Calculated properties

We ran RPBE//r2SCAN+rVV10 on the etch step (*N)2(*NH)SiF + Cl(g) → (*N)2SiClF + *NH• (Cl• breaking the Si-N back bond (to *NH), from the Si side) on β-phase Si3N4(0001) with surface densities of 6.0 nm⁻² for fluorine and 6.0 nm⁻² for NH (cell area 1.50 nm²) (remark: r2SCAN+rVV10 missed its lab check on barriers; a higher saddle may lie on the way; a lower path may exist; any barrier to the etchant's arrival is left out; semilocal DFT tends to lower or remove radicals' barriers; the saddle covers only a later part of the step; the saddle may be that of another motion; without the halogen atom's spin-orbit coupling) and found that its energy of the transition state relative to the isolated reactants is 4.10 eV. When the etch step SF6(g) → F (on 3 Co) + SF5 (on 2 Co), where the SF5 is held only through its F, with no bond from its S to the surface (SF6 breaking its S-F bond) on bare Co(0001) surface (cell area 0.84 nm²) is calculated with r2SCAN+rVV10, the Bader charge on the reacting Co atom in the transition state is 0.10 e, the Bader charge on the reacting S atom in the transition state is 3.36 e and the Bader charge on the reacting F atom in the transition state is -0.61 e. When Al on Si's site next to Cl on C's site in 4H-SiC in P63mc (4H polytype, charge -2, on the C site with 4 Si at 1.88 to 1.90 Å and the Si site with 4 C at 1.88 to 1.89 Å) is calculated with r²SCAN (remark: such values missed their lab check), the initial-state C 1s core-level binding energy shift relative to the pristine crystal for an atom 5.6 Å from the defect center is -0.73 eV. When the reaction BH3* → BH2* + H* on Ir(211) precovered with 3.7 B per nm² (1.09 nm² cell) is calculated with optB88-vdW//rev-vdW-DF2 (remark: the same calculation in rev-vdW-DF2 missed its lab check on clean surfaces' barriers; an adsorbed state may be short-lived; no saddle was found on the path; the top lies below the separated reactants or products), the maximum energy along the proposed path relative to the separately adsorbed products is -0.03 eV. When C incorporated on the O sublattice complexed with W incorporated on the Hf sublattice in HfZrO4 in Pc, monoclinic (polar orthorhombic phase, Hf and Zr in alternate (001) planes, charge +1, spin 1/2, on the O site with 2 Hf and 1 Zr at a mean 2.11 Å, about C1 symmetry, nucleus: W with 1 C at 1.85 Å and 6 O at 1.99 to 2.28 Å, part of the defect, 1.85 Å from the atom with the most spin) is calculated with HSE (remark: transition-metal guests' couplings missed their lab check; this charge is never the stable one; much of the isotropic part may be the PAW potential's error; the PAW potential made test molecules' isotropic parts too large; the orbital term is left out, and may be large; the isotropic part lacks core polarization; in a test radical the isotropic part was over 25% off the all-electron value), the tungsten-183 principal hyperfine parameter of least magnitude is -31.2 MHz, the principal ¹⁸³W hyperfine coupling constant (second largest in magnitude) is -41.7 MHz and the tungsten-183 hyperfine interaction tensor eigenvalue of greatest magnitude is -64.0 MHz. When AlCl3 on Al/Sc-terminated Al3Sc(111) with preadsorbed acac (2.5 nm⁻²) (2.03 nm² cell, acac: acetylacetonate) is calculated with RPBE//rev-vdW-DF2 (remark: the same calculation in rev-vdW-DF2 missed its lab check on clean surfaces; the layer rearranges into a higher form than its reference, and a lower one may exist), the E_ads (negative if bound) is -0.59 eV. We ran GGA-PBEsol on off-center F on the Ni site in trigonal Ni2Al3 in P-3m1, trigonal (remark: not checked against measurements; a lower pair with a displaced host atom isn't counted) and found that its defect formation energy relative to the lowest-energy F site at the Ni-rich limit where a native defect becomes spontaneous is 0.26 eV. When NbF5* + H* → NbF4* + HF* at the Si-terminated (10-12) facet of NbSi2 with 9.8 H per nm² already preadsorbed (A = 1.53 nm²) is calculated with harmonic transition-state theory on r2SCAN+rVV10//rev-vdW-DF2 (remark: the same calculation in rev-vdW-DF2 missed its lab check on clean surfaces' barriers; it may split as it lands; the surface itself rearranges; the layer rearranges into a higher form than its reference, and a lower one may exist; the barrier may be too low, as DFT didn't follow the whole path; DFT didn't follow the whole path; may be too fast, as any rise to the separated fragments isn't counted), the log10(kf/s⁻¹) at 200 °C, per site at unit coverages is -8.2, the log10(kf/s⁻¹) at 300 °C, per site at unit coverages is -4.4 and the log10(kf/s⁻¹) at 400 °C, per site at unit coverages is -1.8. We ran r2SCAN+rVV10 on r2SCAN geometries on ordinary-density a-SiO2 from a bond-switching model, with one extra Mo atom (EF = (E_VBM + E_CBM)/2) (remark: not checked against measurements; the glass is a bond-switching model) and found that its minimum-energy charge state q is 1 e. When Nb incorporated on the W sublattice complexed with the W vacancy in tungstenite (WS2) in P6_3/mmc, hexagonal (2H polytype, at the measured lattice, charge -1, atom: W with 6 S at 2.39 to 2.40 Å, 3.2 Å from the defect) is calculated with r²SCAN, the ground-state Bader charge of W is 1.34 e and the W Bader charge variation ΔQ with respect to the perfect lattice is -0.02 e. When Cu on Rh's site in RhSi in Pnma is calculated with optB86b-vdW on r2SCAN geometries (remark: not checked against measurements), the heat of solution of copper (references: bulk Cu and bulk Rh) is 1.54 eV. We ran LDA on rutile TiO2 with 2 Ti replaced by Y and 1 oxygen vacancy in a supercell of 8 formula units ((110) layer lattice-matched by strain to RuO2, lowest in energy of the arrangements tried, Cm space group, parent rutile cell axes with a ≤ b) (remark: not checked against measurements; the rutile cell may be better seen as another phase, as it has trigonal-prismatic sites; the rutile cell is partly reconstructed; for one orientation of the dopants) and found that its volume per f.u. is 33.05 Å³ and its max(abs(α − 90°), abs(β − 90°), abs(γ − 90°)) is 11.1 °. We ran r²SCAN on a regular Si atom (as a self-trapping site) near the interface of SiO2 on Si3N4 (0.8 Å into the amorphous SiO2 from interface 2, at a site bonded to 1 N + 3 O, Fermi level at the VBM of amorphous Si3N4) (remark: one site in one model; not checked against measurements) and found that its charge-state 0 formation energy measured from the as-built neutral site is 0.00 eV and its charge-state -1 formation energy measured from the as-built neutral site is 3.88 eV. When an In atom (bonded to 6 O; 3.85 Å from the defect) at an O vacancy holding one H (charge -1; as H on metal; the missing O was bonded to 2 In and 2 Zn; nearest metals Zn at 1.8 Å, Zn at 1.9 Å, In at 2.1 Å, In at 2.6 Å and Zn at 3.7 Å) in amorphous indium gallium zinc oxide with an atomic ratio of In:Ga:Zn = 3:1:1 is calculated with r²SCAN (remark: not checked against measurements; a learned potential made the glass; it may ionize in a larger cell; metals trap two of the electrons, and in HSE06 such forms are almost never as stable as charge +1; without the cell's charged background, about 0.2 eV higher per unit of positive charge; with the core hole its sign may differ), the In 1s binding energy shift without final-state effects, relative to the In average in the defect-free film is -0.03 eV and the initial-state In 1s core-level shift (CLS) from the same atom's binding energy in the pristine structure is -0.03 eV. We ran LAK with a full core hole on r2SCAN geometries on an O atom (neighbours Ga at 1.86 Å (which has 4 O), Ga at 1.91 Å (4 O), Ga at 2.03 Å (4 O); 1.69 Å from the defect) at an O vacancy (charge +2; the missing O was bonded to 3 Ga; nearest metals Ga at 2.2 Å, Ga at 2.3 Å, Ga at 2.3 Å, Ga at 3.4 Å and In at 3.4 Å) in non-crystalline In-Ga oxide of metal composition In:Ga = 1:5 (remark: such values missed their lab check; a learned potential made the glass) and found that its defect-induced shift of the same atom's O K-edge onset is 0.33 eV and its E_centroid(with defect) − E_centroid(without defect) for the same atom's O K-edge absorption is -0.37 eV. We ran r²SCAN on cubic Ru in Fm-3m, cubic (relaxed [111] tensile loading at a fixed hydrostatic pressure of 4 GPa, with the pressurized crystal as the stress and strain reference) (remark: past the first instability in r2SCAN) and found that its shortest Ru–Ru bond length at peak stress among bonds present in the unstrained crystal is 2.59 angstrom and its longest Ru–Ru bond length at peak stress (bonds as defined in the unstrained crystal) is 3.01 angstrom. We ran r2SCAN+rVV10 on the etch step (*O)GeCl4 → the surface without it + GeCl4(g) (GeCl4 leaving; once the site has reacted with 4 HCl) on pristine rutile GeO2(110) (in-plane cell area of 1.07 nm²) (remark: not checked against measurements; sensitive to the slab's thickness) and found that its energy change on reaction to the separated products is 0.35 eV. We ran r2SCAN+rVV10 on an O atom (in C4H11O3Si; bonded to H and Si; accepting an H bond from O, donating an H bond to O) of the adsorbed product of the step O-Si(OEt)3* + H2O → O-Si(OH)(OEt)2* + EtOH (earlier: Si(OEt)4 binds at O-H and loses OEt as EtOH) on am-InGaZnO4 with a surface OH concentration of 6.9 per nm² (surface coverage 0.86 nm⁻²) (remark: one small patch, and a learned potential made the glass; the surface is metastable, as it has a lower form; the product may have lower forms) and found that its O-H bond distance is 1.00 angstrom, its O-Si bond distance is 1.63 angstrom, its H-bond distance as acceptor, measured to the H on the donor O is 1.76 angstrom, its H···O hydrogen-bond length (as donor) is 1.68 angstrom and its height above the topmost non-hydrogen atom of the adsorbate-free surface is 0.6 angstrom. We ran r2SCAN on r2SCAN+rVV10 geometries on the adsorbed product of the step WCl4* → WCl3* + Cl* (earlier: WCl5 dissociates at its bond to Cl) on pristine Cu(111) (surface coverage 1.14 nm⁻²) (remark: the product may have lower forms) and found that its WF after adsorption is 5.02 eV. When F incorporated on the O sublattice complexed with a Si antisite on the Hf site in zircon-type HfSiO4 (charge -1, atom: F with 1 Si at 1.62 Å and 1 Hf at 2.36 Å, part of the defect) is calculated with r2SCAN ΔSCF (remark: such values missed their lab check, which had only other elements), the ΔEB(F 1s) relative to F_O (q = +1) is -1.73 eV, the F 1s initial-state CLS vs. F_O (q = +1) is -1.73 eV and the final-state contribution to the F 1s core-level shift relative to F on the O site in charge state +1 is 0.00 eV. We ran LAK on r2SCAN geometries on an O atom (bonded to 2 Ga; to 2 Ga and 1 Zn without the defect; 2.73 Å from the defect) at an O vacancy (charge +2; the missing O was bonded to 1 In, 1 Ga and 1 Zn; nearest metals In at 2.1 Å, Zn at 2.3 Å, Ga at 2.6 Å, Ga at 3.7 Å and Ga at 3.9 Å) in amorphous In-Ga-Zn oxide (In:Ga:Zn = 1:2:1) (remark: such values missed their lab check; a learned potential made the glass) and found that its ¹⁷O C_Q is -6.38 MHz. When the transformation of surface-bound Hf(NH2)Cl2 into surface-bound Hf(HCl)(NH)Cl on the hafnium/nitrogen-terminated (100) face of HfN is calculated with harmonic transition-state theory on RPBE//rev-vdW-DF2 (remark: the path's real top is probably higher; only an estimate, as no saddle converged), the log10 of the forward rate coefficient in s⁻¹ at 200 °C is -4.7, the log10 of the forward rate coefficient in s⁻¹ at 300 °C is -1.3, the log10 of the forward rate coefficient in s⁻¹ at 400 °C is 1.1 and the log10(k_rev/s⁻¹) at 300 °C is 12.9. When the aqueous Si-N bond scission in Si(SiH3)2(NH2)-NHSiH3, a silicon-rich nitride cluster, by HF (microsolvated by 3 extra waters, 1 mol/L etchant, associative route) is calculated with B3LYP-D4/C-PCM (remark: this method missed its lab check; probably overstates the barrier, as another protonated group would leave first; a lower path may exist; ωB97M-V's Si-N barriers are far below those from measured etch rates), the ΔG at 25 °C from the lower to the upper of the two points defining the ωB97M-V barrier is 64.1 kJ mol⁻¹. When adsorbed NH on Al/Cu-terminated η2-CuAl(001), axes b < c < a (A = 1.23 nm²) is calculated with rev-vdW-DF2 (remark: not checked against measurements; the surface itself rearranges), the E_f per adsorbate at 8.1 nm⁻² (average, referenced to NH3(g) and H2(g)) is -0.71 eV and the E_f per adsorbate at 9.7 nm⁻² (average, referenced to NH3(g) and H2(g)) is -0.67 eV. We ran rev-vdW-DF2 on the reaction Pt(CH3)3(Cp)* → Pt(CH3)2(Cp)* + CH3* on Pt(111) (remark: this method missed its lab check) and found that its transition-state energy relative to the adsorbed reactant is 1.49 eV and its ETS − E(gas-phase reactant) is 0.21 eV. When the •Si≡O3 defect near the interface of SiO2 on Si-strained Si0.75Ge0.25(110) (4.3 Å into the amorphous SiO2 from interface 2, total charge 0, reaction: Si-H + HF → Si-F + H2) is calculated with RPBE + transition-state theory with a kT/h prefactor (remark: one path at one site in one model; the products have a lower arrangement; not checked against measurements), the log10(k_reverse [s⁻¹]) at 125 °C, incl. ZPE is -16.3 and the log10(k_reverse [s⁻¹]) at 400 °C, incl. ZPE is -4.2. When the gas-phase dissociation SeH(NHtBu)⁻ (in loosely held pieces) → Se(NHtBu) + H⁻ is calculated with ωB97M-V//ωB97X-D3(BJ) (remark: not checked against measurements), the ΔE of dissociation at 0 K is 2.34 eV. When a substrate-free (010) film of beta-Ga2O3 (C2/m) made up of 10 cationic layers (indexing cell: 12.2 × 3.0 × 5.8 Å, surface substitution: 3 O by 2 N, substitutions per face: 2 per 69 Å² cell) is calculated with r2SCAN+rVV10 (remark: not checked against measurements; it may have no barrier to the lower form; only metastable), the average nearest-neighbour bond length in cation plane 7 starting from the higher-vacuum-level face is 1.925 angstrom, the average nearest-neighbour bond length in cation plane 8 starting from the higher-vacuum-level face is 1.912 angstrom, the average nearest-neighbour bond length in cation plane 9 starting from the higher-vacuum-level face is 1.945 angstrom and the average nearest-neighbour bond length in cation plane 10 starting from the higher-vacuum-level face is 1.899 angstrom. When defect complex of C_O and H near the interface of amorphous Al2O3 on amorphous InGaZnO4 (1.2 Å into the a-InGaZnO4 from interface 1) is calculated with HISS (remark: one site in one model; a metastable level in HSE06; the glass itself may hold the carrier; its depth differs with its charge; the same calculation in HSE06 missed its lab check), the (0/-1) charge transition level above the a-InGaZnO4 VBM is 3.45 eV. When a neutral Te atom on Si's site in clean Si(001)-(2×1) under +3.0% biaxial strain (surface supercell of 2.51 nm²) is calculated with HSE06-D3(BJ)//r2SCAN+rVV10 (remark: r2SCAN+rVV10 missed its lab check; its electronic state is in doubt), the E_seg, 9th → 3rd layer, between dimer rows (negative if favorable) is -0.78 eV, the ΔE_seg (L9 → L3, sub-dimer-row site), <0 favourable is -0.73 eV, the E(layer 4, between dimer rows) − E(layer 9) is -0.71 eV and the energy of the atom in the sixth layer relative to the ninth layer is -0.43 eV. We ran HSE06 ΔSCF on r2SCAN geometries on an O atom (of a hydroxyl; neighbours Zn at 2.00 Å (which has 3 O), Zn at 2.10 Å (4 O), Zn at 2.20 Å (5 O); H at 0.990 Å; 0.99 Å from the defect) at interstitial H (charge -1; as a hydroxyl; nearest metals Zn at 2.3 Å, Zn at 2.4 Å, Zn at 2.6 Å, Ga at 2.6 Å and Zn at 2.6 Å) in non-crystalline Ga-Zn oxide of metal composition Ga:Zn = 1:5 (remark: a learned potential made the glass; metals trap two of the electrons, and in HSE06 such forms are almost never as stable as charge +1; includes a lasting rearrangement of the glass; without the cell's charged background, about 0.2 eV higher per unit of positive charge) and found that its O 1s chemical shift in binding energy, referenced to the average of all O sites in the defect-free film is 0.72 eV. We ran LAK on r2SCAN geometries on a Zn atom (neighbours O at 1.95, 1.98, 1.99 and 2.07 Å; nearest metal Zn at 2.81 Å; 2.43 Å from the defect) at interstitial H (charge +1; as a hydroxyl; nearest metals Zn at 2.4 Å, Zn at 2.4 Å, Zn at 2.6 Å, In at 2.6 Å and In at 2.9 Å) in non-crystalline In-Zn oxide of metal composition In:Zn = 1:3 (remark: such values missed their lab check; a learned potential made the glass; the sign means little, as η is near 1) and found that its ⁶⁷Zn quadrupole coupling constant (C_Q) is 24.5 MHz and its asymmetry parameter of the nuclear quadrupole interaction is 0.87.